We ran HSE06@PBE on a two-dimensional crystal of HfPt2S6 in P-31m, no. 162 (2 layers) and found that its electron affinity χ is 4.51 eV.

When the (001) surface of Ba2HfO4 in I4/mmm, no. 139 (13.6 Å film) is calculated with HSE06@PBE, the electron affinity χ is 0.83 eV.

When a two-dimensional crystal of alpha-Hg2MoO4 in C2/c, no. 15 (1 layer) is calculated with rev-vdW-DF2, the electron affinity χ is 4.98 eV.

When a (001)-oriented film of O2Si (about 9 Å thick, with S for the outermost O) is calculated with RPBE+D3, the electron affinity χ is 3.80 eV.

We ran WC on the (11-20) surface of Al2CTe in R3m, no. 160 (3.6 Å film) and found that its electron affinity χ is 3.46 eV.

We ran LDA on a two-dimensional crystal of ordered Sn0.5Ge0.5Se in Pmc21, no. 26 (2 layers) (remark: doubtful) and found that its electron affinity χ is 3.61 eV.

We ran LDA on the (110) surface of zinc-blende Sn0.5Ge0.5 (6.6 Å film, hydrogen-capped) and found that its electron affinity χ is 3.85 eV.

When a (111) film of Li2Te (about 11 Å thick, with In for the outermost Li) is calculated with SCAN, the electron affinity χ is 2.75 eV.

In experiments on CdS (P63mc), the electron affinity is 4.5 eV. When the (11-20) surface of CdS in P63/mmc, no. 194 (15.3 Å film) is calculated with vdW-DF-cx, the electron affinity χ is 5.12 eV.

When a two-dimensional crystal of MoSSe in C2/m, no. 12 (2 layers) is calculated with r2SCAN, the electron affinity χ is 4.15 eV.

We ran PBE on the (11-20) surface of PbSnTe2 in R-3m (9.0 Å film) and found that its electron affinity χ is 3.90 eV.

We ran PBE on the (010) surface of AgBr3Li2 in C2/m, no. 12 (12.0 Å film) and found that its electron affinity χ is 3.37 eV.

When a two-dimensional crystal of ordered MoSe0.5S1.5 is calculated with HSE06@PBE, the electron affinity χ is 3.59 eV.

We ran PBEsol on the (100) surface of ordered ZnS0.6Te0.4 in C2, no. 5 (13.4 Å film) and found that its electron affinity χ is 4.26 eV.

We ran PBE on a two-dimensional crystal of Cl3Cr and found that its electron affinity χ is 4.91 eV.

When a two-dimensional crystal of In2Te5 in Cmc21, no. 36 (2 layers) is calculated with r2SCAN+D4, the electron affinity χ is 3.98 eV.

We ran PBE+D3(BJ) on the (11-20) surface of CaFCl in P63/mmc (5.9 Å film) and found that its electron affinity χ is 1.15 eV.

We ran HSE03 on a two-dimensional crystal of S2Sc2Se and found that its electron affinity χ is 4.85 eV.

When the (010) surface of ordered Sn0.5Ge0.5Te in Cm, no. 8 (6.4 Å film) is calculated with revPBE, the electron affinity χ is 3.93 eV.

As measured, HfO2 (phase not stated) has an electron affinity of 2.5 eV. When the (001) surface of rutile HfO2 in P42/mnm (4.8 Å film) is calculated with LDA, the electron affinity χ is 2.51 eV.

In experiments on ZrO2 (phase not stated), the electron affinity is 2.07 eV. When the (100) surface of ZrO2 in P42/nmc (7.2 Å film) is calculated with PBE0@PBE, the electron affinity χ is 1.45 eV.

In experiments on CuGaSe2 (I-42d), the electron affinity is 4 eV. When the (110) surface of chalcopyrite CuGaSe2 in I-42d, no. 122 (4.0 Å film) is calculated with PBE+U, the electron affinity χ is 3.83 eV.

We ran r2SCAN+D3(BJ) on a two-dimensional crystal of I2Zn in P42/nmc, no. 137 (1 layer) and found that its electron affinity χ is 2.96 eV.

When a sheet of In4TeSe2S in Cm (1 layer) is calculated with r2SCAN+D3(BJ) (remark: doubtful), the electron affinity χ is 4.07 eV.

We ran PBE on the (100) surface of matlockite-type BaFCl in P4/nmm (4.3 Å film) and found that its electron affinity χ is 1.71 eV.

We ran PBEsol on the (100) surface of ordered Mg0.6Zn0.4O in C2/m, no. 12 (4.3 Å film) and found that its electron affinity χ is 4.08 eV.

We ran BLYP on the (010) surface of Bi3S2SbTe4 in Cm, no. 8 (4.2 Å film) and found that its electron affinity χ is 3.14 eV.

When the (11-20) surface of CGe2Si3 in P3m1, no. 156 (3.6 Å film) is calculated with LDA, the electron affinity χ is 4.49 eV.

We ran PBE on the (100) surface of AgLaOS in P4/nmm, no. 129 (16.4 Å film) and found that its electron affinity χ is 2.89 eV.

We ran PBEsol on the (100) surface of rutile GeO2 in P42/mnm (11.1 Å film) and found that its electron affinity χ is 6.40 eV.

We ran r2SCAN on the (010) surface of CuInSeS in Cc (11.9 Å film) and found that its electron affinity χ is 4.35 eV.

When a two-dimensional crystal of ordered W0.5Mo0.5Te2 in Cm, no. 8 (2 layers) is calculated with PBE+D3(BJ) (remark: doubtful), the electron affinity χ is 3.68 eV.